Computed values

| compound | space group | system | functional | remark | result |
|---|---|---|---|---|---|
| amorphous Ga-Zn oxide (Ga:Zn = 1:1) | - | Ga atom (with a share of the trapped electrons; neighbours O at 1.94, 1.95, 2.03 and 2.05 Å; nearest metal Ga at 2.47 Å; 2.64 Å from the defect) at interstitial H (charge -1; as a hydroxyl; nearest metals Zn at 2.4 Å, Zn at 2.5 Å, Ga at 2.6 Å, Zn at 2.7 Å and Ga at 2.9 Å) | HSE06 on r2SCAN geometries | such values missed their lab check; a learned potential made the glass; metals trap two of the electrons | quadrupole coupling C_Q of ⁷¹Ga -28.4 MHz; field-gradient asymmetry η 0.62 |
| protonolysis reaction VCl4(g) + HI(g) → VCl3I(g) + HCl(g) | - | - | r2SCAN-D4//ωB97X-D3(BJ) | the same calculation in ωB97M-V missed its lab check on activation energies | activation enthalpy at 298 K (from separated reactants, doublet path) 50.1 kJ/mol |
| (2×1)-reconstructed Ge(100) surface with each dimer atom capped by a single H | - | ordered monolayer of the alkene C9H10 (Ge-H* + R-CH=CH2 → Ge-CH2CH2R*, R = benzyl), 3.13 molecules/nm², 2 per cell | rev-vdW-DF2 | not checked against measurements | reaction energy per molecule (from the uncoated surface and the gas, negative if favourable) -1.71 eV; reaction energy per area (from the uncoated surface and the gas, negative if favourable) -5.3 eV/nm² |
| In-Ga-Zn oxide (amorphous, 2:1:3 metal atomic ratio) | - | O atom (neighbours Ga at 1.84 Å (which has 4 O), Zn at 2.03 Å (4 O), In at 2.17 Å (6 O), In at 2.20 Å (6 O)), defect-free, melt-quenched sample 3 | LAK ΔSCF on r2SCAN geometries | not checked against measurements; a learned potential made the glass | core-level O 1s binding-energy shift (relative to its element's mean in the defect-free film) 0.07 eV |
| the gas-phase abstraction Ru(CH2CHCH2)2(cod) + H → Ru(cyclo[CH2CH2CHCHCH2CHCHCH])(CH2CHCH2)2 + H2 | - | cod: 1,5-cyclooctadiene | ωB97M-V//ωB97X-D3(BJ) | this method missed its lab check on transition metals' reaction enthalpies | reaction enthalpy at 298 K -23.2 kJ/mol; Gibbs energy of reaction at 100 °C and 1 bar -39.2 kJ/mol; Gibbs energy of reaction at 200 °C and 1 bar -43.5 kJ/mol; Gibbs energy of reaction at 300 °C and 1 bar -48.1 kJ/mol; Gibbs energy of reaction at 400 °C and 1 bar -52.6 kJ/mol |
| pristine Cu2O(111) | - | surface O atom (bonded to H and 3 Cu; 0.1 Å below the adsorbate-free surface's top heavy atom) beside reacted HBr (split into Br (on Cu) and H (on O)), adsorption density 0.81 nm⁻² | HSE06 ΔSCF on r2SCAN+rVV10 geometries | its lab check passed, but had no case like this; another termination may be more stable; the surface is metastable, as it has a lower form; includes a rearrangement of the slab; other products may be lower | core-level O 1s binding energy (from the vacuum level of the adsorbate-free surface, calibrated to one measured line) 537.89 eV; core-level O 1s binding-energy shift (relative to the substrate's own line) 2.22 eV |
| rupture of the Si–N linkage upon HF2⁻ attack on Si(NH2)2(OH)–NHSiH3 (a molecular model of silicon nitride) in aqueous media | - | 1 M etchant, 6 more waters treated explicitly, associative channel | r2SCAN-D4/SMD//B3LYP-D4 | this method missed its lab check | Gibbs energy of the reactant complex relative to the separated reactants (25 °C) -0.2 kJ/mol; Gibbs energy of the first transition state relative to the separated reactants (Si-F forms, 25 °C) 16.4 kJ/mol; Gibbs energy of the first intermediate relative to the separated reactants (adduct, 25 °C) -37.6 kJ/mol; Gibbs energy of the second transition state relative to the separated reactants (3 H transfers, 25 °C) 13.9 kJ/mol; Gibbs energy of the second intermediate relative to the separated reactants (adduct, 25 °C) 7.1 kJ/mol; Gibbs energy of the third transition state relative to the separated reactants (Si-N breaks, 25 °C) 12.5 kJ/mol |
| antipolar orthorhombic (Pbca) Hf0.5Zr0.5O2 with Y on 6.25% of the cation sites and H on 3.12% of the anion sites | - | stress-free, one quasi-random Hf15Zr15Y2O62H2 cell | DFT-LDA | not checked against measurements | energy relative to the polar Pca21 phase -12.1 meV per formula unit |
| Si3N4 on the polar faces of Al0.25Ga0.75N | - | N atom (bonded to 2 Al at 1.83 to 2.02 Å and 2 Ga at 1.90 Å; 4.6 Å from the defect's centre; 1.3 Å into the Al0.25Ga0.75N from the interface at the N face (000-1) of Al0.25Ga0.75N) at an N vacancy (charge 0; spin moment 1 μB; 5.8 Å into the Al0.25Ga0.75N from the interface at the N face (000-1) of Al0.25Ga0.75N) in a stack | PBEsol ΔSCF on HSE06 geometries | atoms' shifts narrowly missed their lab check; one small model of the interface; the mean of any spin-split line | core-level N 1s binding-energy shift (relative to the mean line inside the Al0.25Ga0.75N without the defect) -0.29 eV |
| Cl2 precursor or reactant on an unpassivated monoclinic HfO2(001) surface | - | associative (non-dissociative) adsorption at 0.95 nm⁻² | r2SCAN+rVV10 | partly dissociated, with a bond stretched by over 18%; the surface is metastable, as it has a lower form; at best metastable, as a reacted form is lower in r2SCAN+rVV10; a bond of the surface opens | net Bader charge on the adsorbate -0.39 e; vacuum level shift on adsorption 0.06 eV |
| amorphous In-Ga oxide (In:Ga = 1:5) | - | O atom (neighbours Ga at 1.94 Å (which has 3 O), Ga at 1.94 Å (5 O), In at 2.12 Å (6 O); 3.54 Å from the defect) at an O vacancy (charge 0; the missing O was bonded to 3 Ga; nearest metals Ga at 1.9 Å, Ga at 2.2 Å, Ga at 2.4 Å, Ga at 2.6 Å and Ga at 3.9 Å), 1 eV broadening, energy scale calibrated to ZnO's measured peak | r2SCAN with a full core hole | such values missed their lab check; a learned potential made the glass | onset of the O K-edge absorption (where the cross-section reaches 0.25 Mb) 531.62 eV; centroid of the O K-edge absorption (over 528 to 548 eV) 538.60 eV; peak energy of the O K-edge absorption (1st of 3 peaks) 533.5 eV; peak energy of the O K-edge absorption (2nd of 3 peaks) 537.1 eV; peak energy of the O K-edge absorption (3rd of 3 peaks) 539.5 eV |
| adsorbate-free Mo(110) surface | - | ordered monolayer of the thiol C6HF5S (R-SH → RS* + ½ H2, R = pentafluorophenyl), 2.86 molecules/nm², 1 per cell | rev-vdW-DF2 | this kind of calculation missed its lab check; such changes were mostly too negative; a packing with broken molecules is lower, so the layer may not last | change in work function on coating 0.09 eV |
| cobalt (Co) | P6_3/mmc, No. 194 | suspended 1.19 nm diameter [10-10]-oriented nanowire, 46 atoms per unit cell | RPBE on rescaled PBEsol geometries | a lower magnetic state may have been missed | largest atomic magnetic moment 1.94 μB; lowest atomic magnetic moment (negative if opposed to the largest) 1.60 μB; net sum of the atomic magnetic moments (per 46-atom cell) 80.44 μB |
| silanol-terminated SiO2 (α-cristobalite, (101) face) with 4.9 single ≡Si–OH sites per nm² | - | C atom (bonded to H, 2 C and La; one of 12 alike) of intact adsorbed La(iPrCp)3, adsorption density 0.61 nm⁻² | r2SCAN ΔSCF on r2SCAN+rVV10 geometries | not checked against measurements; less sure, as electrons probably drifted into a level that the hole pulls down | core-level C 1s binding-energy shift (relative to C bonded to H, 2 C and La in gaseous La(iPrCp)3, a mean over 12 such atoms) -0.40 eV; final-state (screening) part of the C 1s shift (relative to C bonded to H, 2 C and La in gaseous La(iPrCp)3, a mean over 12 such atoms) -0.57 eV |
| gaseous GeF3I | - | name: trifluoroiodogermane | G0W0@ωB97X-D3(BJ)//ωB97X-D3(BJ) | - | binding energy of occupied level 1 (counted from the highest, with levels of like energy grouped) 11.4 eV; binding energy of occupied level 2 (counted from the highest, with levels of like energy grouped) 13.5 eV; binding energy of occupied level 3 (counted from the highest, with levels of like energy grouped) 15.5 eV; binding energy of occupied level 4 (counted from the highest, with levels of like energy grouped) 16.0 eV; binding energy of occupied level 5 (counted from the highest, with levels of like energy grouped) 16.8 eV; binding energy of occupied level 6 (counted from the highest, with levels of like energy grouped) 17.4 eV |
| the reaction Co(CH2CHCH2)(CO)3* → Co(CH2CHCH2)(CO)2* + CO* on Co/Si-terminated CoSi(100) precovered with 2.6 CH2CHCH2 per nm² | - | 1.56 nm² cell | harmonic transition-state theory on RPBE//rev-vdW-DF2 | the barrier may be too high, as the path starts above the reactants' lowest state; may be too fast, as any rise to the separated fragments isn't counted; the reactant is unbound in this method, so this means little | log10 of the forward rate constant in s⁻¹ (200 °C) 7.4; log10 of the forward rate constant in s⁻¹ (300 °C) 8.5; log10 of the forward rate constant in s⁻¹ (400 °C) 9.3 |
| Si–Si bond cleavage in the silicon cluster model SiH3-SiH3 by HF2⁻ in aqueous solution | - | explicit solvation by 6 extra waters, 1 molar etchant, direct channel, not via an adduct | ωB97M-V/C-PCM//B3LYP-D4 | this method missed its lab check | Gibbs energy barrier at 25 °C (largest rise from the reactants or any minimum reached first) 106.6 kJ/mol; log10 of the Eyring rate per bond in s⁻¹ (25 °C, 1 mol/L of etchant) -5.9 |
| amorphous InGaZnO4 with 6.9 OH per nm² | - | band of the antisymmetric deformation of SiH3 bonded to O (one mode per cell) at the reacting site before the step O-H* + O-SiH3* → (O)2SiH2* + H2 (earlier: SiH3(NiPr2) binds at O-H and loses NiPr2 as HNiPr2), 1.2 nm² cell | DFT (PBEsol) | not checked against measurements; one small patch, and a learned potential made the glass; rough, from few k-points | infrared intensity (per cell, summed over both in-plane directions) 160 km/mol |
| amorphous gallium-zinc oxide (2:1 Ga:Zn) | - | Ga atom (bonded to 6 O; to 4 O without the defect; 3.06 Å from the defect) at interstitial H (charge -1; as a hydroxyl; nearest metals Ga at 2.2 Å, Ga at 2.2 Å, Zn at 2.4 Å, Ga at 2.9 Å and Ga at 3.1 Å) | r2SCAN meta-GGA | not checked against measurements; a learned potential made the glass; metals trap two of the electrons; without the cell's charged background, about 0.2 eV higher per unit of positive charge; with the core hole its sign may differ | initial-state Ga 1s binding-energy shift (relative to its element's mean in the defect-free film) -0.07 eV; initial-state Ga 1s binding-energy shift (relative to the same atom without the defect) -0.64 eV |
| N2 on clean β-Si3N4(0001) | - | associative (non-dissociative) adsorption at 0.67 nm⁻² | r2SCAN+rVV10 | the surface is metastable, as it has a lower form | deformation energy of the surface 0.09 eV; deformation energy of the adsorbate 0.00 eV; interaction energy of the deformed adsorbate and surface -0.71 eV; nonlocal dispersion term of the adsorption energy -0.13 eV; zero-point energy change on adsorption 0.06 eV; highest harmonic wavenumber of the adsorbate 2401 cm-1 |
| the reaction Ru(cymene)(chd)* → Ru(chd)* + cymene* on Ru(10-15) precovered with 5.9 NH per nm² | - | 1.69 nm² cell, chd: 1,3-cyclohexadiene, cymene: p-cymene | RPBE//rev-vdW-DF2 | the barrier may be far too high, as the path may not begin at the reactant's lowest pose; the layer rearranges into a higher form than its reference, and a lower one may exist; the search may have missed a lower arrangement of the layer | energy of the transition state relative to the gas-phase reactant 2.56 eV |
| ditantalum nitride (Ta2N) | P-31m, No. 162 | In_{i} migration | PBEsol on r2SCAN geometries | not checked against measurements | migration barrier (within the (001) plane) 1.41 eV; upper bound on the migration barrier (in all three dimensions) 3.26 eV; solution energy at the highest saddle (against bulk In) 10.52 eV |
| ditungsten carbide (W2C) | P-31m, No. 162 | vacancy-assisted Zn migration, at a W lattice site with a paired W vacancy, rich limits bounded by the pure elements or by spontaneously forming vacancies, no competing compounds included | r2SCAN meta-GGA | this method missed its lab check; diffusion in real samples may be far faster | activation energy of diffusion with equilibrium vacancies (W-rich) 4.14 eV; activation energy of diffusion with equilibrium vacancies (C-rich) 4.10 eV |
| reaction TiCl4(g) + 8 SiH3Cl(g) → TiSi2(s) + 6 SiH2Cl2(g) + 6 H2(g) | - | - | RPBE//rev-vdW-DF2 | this method missed its lab check, putting depositions too far uphill | electronic reaction energy 0.01 eV; reaction free energy with each gas at 1 bar (200 °C) -1.42 eV; reaction free energy with each gas at 1 bar (300 °C) -1.69 eV; reaction free energy with each gas at 1 bar (400 °C) -1.97 eV |
| Ir(CH2CHCH2)3* + O* → Ir(CH2CHCH2)2(CH2CHCH)* + OH* over Ir(211) at an O precoverage of 7.7 per nm² | - | surface cell area 1.82 nm² | r2SCAN+rVV10//rev-vdW-DF2 | the same calculation in rev-vdW-DF2 missed its lab check on clean surfaces' barriers; a lower path, on which other bonds change too, may exist | activation barrier from the separately adsorbed reactants 0.70 eV |
| one additional N atom incorporated in an amorphous TiN matrix | - | no ZPVE, mean of per-cell values | r2SCAN meta-GGA | not checked against measurements; a most stable site has a host atom moved to another place, and a lower one may have been missed; exchange with the host's own atoms wasn't searched, and may be easier; for H in metallic glasses such barriers are mostly above the measured ones; a learned potential made the glass | activation energy of diffusion 3.64 eV |
| Al(CH3CH(CH2)CH3)3 adsorbed on Al-terminated RuAl(100) precovered with 2.5 (Cp) per nm² | - | surface cell area 1.61 nm² | rev-vdW-DF2 | this method missed its lab check on clean surfaces | adsorption energy (negative if bound) -0.93 eV |
| ordered Ga0.75Al0.25P | P-43m, No. 215 | As substituting for Al (As_{Al}), chemically ordered alloy | r2SCAN with HSE06 band edges | - | transition level above valence band (+2/+1) 0.82 eV; transition level below conduction band (+2/+1) 1.47 eV; transition level above valence band (+1/0) 1.31 eV; transition level below conduction band (+1/0) 0.98 eV |
| In-Ga-Zn oxide (amorphous, 4:1:1 metal atomic ratio) | - | In atom (bonded to 6 O at 2.17 to 2.26 Å), defect-free, melt-quenched sample 5 | r2SCAN with semicore states | such values missed their lab check, which had only other elements; a learned potential made the glass | quadrupole coupling C_Q of ¹¹⁵In 90 MHz |
| iridium oxide (IrO2) | P4_2/mnm, No. 136 | vacancy-assisted La migration, at an Ir lattice site with a paired Ir vacancy, rich limits bounded by the pure elements or by spontaneously forming vacancies, no competing compounds included | optB86b-vdW on r2SCAN geometries | the same calculation in r2SCAN missed its lab check; a structure wasn't relaxed in its final electronic state; diffusion in real samples may be far faster | activation energy of diffusion with equilibrium vacancies (Ir-rich) 6.41 eV; activation energy of diffusion with equilibrium vacancies (O-rich) 3.57 eV |
| H-terminated InN(0001) | - | reaction N2H4(g) + H* → N2H3* + H2(g) (exchange with a surface group; the molecule's H atom bonds to the surface group's H atom, and the rest of the molecule stays on the surface) at a surface In atom, θ_H = 0.75 ML, cell area 1.30 nm² | r2SCAN+rVV10 | other bonds change too | zero-point correction to the activation barrier (from the adsorbed state) -0.13 eV; zero-point correction to the transition-state energy (relative to the separated reactants) -0.02 eV; zero-point correction to the adsorption energy before reaction 0.11 eV; zero-point correction to the reaction energy (from the separated reactants to the separated products) -0.13 eV |
| LiNbO3-type lithium tantalate | - | interstitial Pd (Pd_{i}) | HSE06 hybrid DFT | a lower state may be missing; less sure for a partly filled d or f shell; the host's gap is unsure; the guest may have taken a host atom's site; this method missed its lab check | transition level above valence band (+2/+1) 3.35 eV; transition level below conduction band (+2/+1) 2.08 eV; transition level above valence band (+1/0) 3.80 eV; transition level below conduction band (+1/0) 1.63 eV |